We ran DFT-r2SCAN on ScHfAg (Cmcm) and found that its states at the Fermi level per eV per atom of its element (Sc 3d) is 1.05, its states at the Fermi level per eV per atom of its element (Hf 5d) is 0.75 and its states at the Fermi level per eV per atom of its element (Ag 4d) is 0.071. When La4Pd2N (C2/m) is calculated with DFT-r2SCAN, the electrons per atom (filled shells, N 2p) is 3.9 and the band centre from the Fermi level (filled shells, N 2p) is -3.00 eV. We ran DFT-r2SCAN on La4Co2Rh (I-42d) and found that its colour CIELAB (L*) is 82, its colour CIELAB (a*) is 3, its colour CIELAB (b*) is 1 and its colour CIELAB (C*) is 3. We ran r²SCAN+rVV10 on Sn8Sb4Te3 (C2/m) and found that its electrons per atom (filled shells, Sn 5s) is 1.8, its band centre from the Fermi level (filled shells, Sn 5s) is -6.62 eV, its electrons per atom (filled shells, Sn 5p) is 2.2, its band centre from the Fermi level (filled shells, Sn 5p) is -3.45 eV, its electrons per atom (filled shells, Sb 5s) is 1.6 and its band centre from the Fermi level (filled shells, Sb 5s) is -9.33 eV. When KNpO4 (P21/c) is calculated with DFT-r2SCAN, the mean Bader charge (K) is 0.89 e, the mean Bader charge (Np) is 2.96 e and the mean Bader charge (O) is -0.96 e. When Sc2Ir5B2P (P4/mbm) is calculated with DFT-r2SCAN, the mean interband ε2 from 800 to 2500 nm is 22. When Sc3Pt2Zn (P-3m1) is calculated with DFT-r2SCAN, the electrons per atom (filled shells, Sc 3d) is 1.9, the band centre from the Fermi level (filled shells, Sc 3d) is -2.59 eV, the electrons per atom (filled shells, Pt 5d) is 9.0, the band centre from the Fermi level (filled shells, Pt 5d) is -3.86 eV, the electrons per atom (filled shells, Zn 3d) is 9.9 and the band centre from the Fermi level (filled shells, Zn 3d) is -7.56 eV. We ran DFT-r2SCAN on AuSbAs2 (R3m) and found that its colour CIELAB (L*) is 95, its colour CIELAB (a*) is 0.00, its colour CIELAB (b*) is 0.00 and its colour CIELAB (C*) is 0.00.